Computed values

[r²SCAN] CrSiTe3, neutral Si on the Cr site (SiCr) in a sheet, 30-atom host supercell: electron work function = 4.64 eV